With r²SCAN + Landauer transport, we obtain for manganese impurity at the Σ5 (310)[001] symmetric tilt boundary in fcc rhodium (substituting for Rh, 1.09 solute atoms per nm²) (remark: this method missed its lab check on pure metals' clean boundaries; what a magnetic solute adds depends strongly on the functional; may not be converged) a solute contribution to the specific grain boundary resistance of -0.005 fΩ m², a RA of 0.520 fΩ m², a mean electron reflectance of 55.1 % and an area-normalised Landauer conductance, G/A of 1.061 ×10¹⁵ S/m². Calculations on the reaction O-H* + SiH2(NHtBu)2 → O-SiH2(NHtBu)* + tBuNH2 (first ligand exchange) on hydroxylated (0001) surface of α-Al2O3 with a bridging OH density of 15.3 nm⁻² (1.37 nm² cell) with transition-state theory on r²SCAN+rVV10 (remark: this method missed its lab check on barriers; a higher saddle may lie on the way) yield a log₁₀ of the first-order rate constant for reaction from the adsorbed state, in s⁻¹, at 100 °C of -0.1, a log₁₀ of the first-order rate constant for reaction from the adsorbed state, in s⁻¹, at 200 °C of 2.5, a log₁₀ of the first-order rate constant for reaction from the adsorbed state, in s⁻¹, at 300 °C of 4.2 and a log₁₀ of the first-order rate constant for reaction from the adsorbed state, in s⁻¹, at 400 °C of 5.4. With ωB97M-V//ωB97X-D3(BJ), we obtain for gaseous LuOCl (name: chlorooxolutetium) a proportion of O 2p character in the vertically ionised molecular orbital of 81 %, a proportion of Cl 3p character in the vertically ionised molecular orbital of 6 %, a fraction of the vertically ionized orbital outside the occupied free-atom shells of 6 % and a root-mean-square (RMS) radius of the orbital from which the electron is removed in vertical ionization of 1.4 Å. Calculations on the step along [-111] on the (211) surface of Mo (space group Im-3m) (unreconstructed, one layer high) with r²SCAN+rVV10 on rescaled PBEsol geometries (remark: this method missed its lab check; depends on the convention for the terraces' area, here their perpendicular projection) yield an E_step per unit length (extrapolated to L → ∞ from terrace widths L = 6.6–15.5 Å) of 78.6 meV/Å. With r²SCAN+rVV10, we obtain for one Ar atom in densified amorphous SiO2 (at one cell's bottleneck, in a ring of 9 Si and 9 O atoms, centred 1.99 Å from the nearest atom of the undisturbed glass, closest contact Ar to O 2.54 Å, at the transition state) (remark: the glass is a bond-switching model) a highest harmonic vibrational wavenumber of the guest in the rigid glass of 310 1/cm and an ω_harm of the guest (2nd highest mode, fixed host) of 180 1/cm. Calculations on perovskite-phase CaTiO3 with Hf occupying 3 of the Ti sites in 8 formula units (one quasi-random cell, stress-free, space group P1) with r²SCAN+rVV10 (remark: not checked against measurements) yield an effective coordination number (ECoN) of Hf of 6, a maximum displacement d_max of Hf from its ideal site of 0.02 Å, an average distance from Ti to its bonded neighbors of 1.957 Å, a min. Ti bond length of 1.872 Å, an effective coordination number (ECoN) of Ti of 5.7 and a maximum displacement d_max of Ti from its ideal site of 0.12 Å. Calculations on N on C's site next to interstitial N in 4H-SiC (space group P63mc) (4H polytype, charge +1, spin 1/2, on the quasi-cubic site of C, about Cs symmetry, nucleus: C with 4 Si at 1.85 to 1.89 Å, 2.77 Å from the atom with the most spin, mean of 2 alike) with PBEsol on HSE06 geometries yield an isotropic HFCC for ¹³C of 14.5 MHz, a b(¹³C) (where A∥ = a + 2b) of 2.94 MHz and a Voronoi spin population of the atom of 0.028 electrons. With HSE06, we obtain for Fe-substituted wurtzite AlN (4.17% cation-site substitution) (stress-free, one quasi-random Al46Fe2N48 cell) (remark: this method missed its lab check) a theoretical energy gap (counting any defect levels) of 3.80 eV.